{"formula": "WCl6 adsorbed on fluorinated monoclinic HfO2(-111), with 18.3 F per nm²", "case": "coverage 0.76 per nm², intact", "xc": "r2SCAN+rVV10", "remark": "the surface is metastable, as it has a lower form", "shortest nonbonded Cl···Hf distance between adsorbate Cl and surface Hf [Å]": 3.60, "largest change in d(W–Cl) from the free to the adsorbed molecule [Å]": 0.037}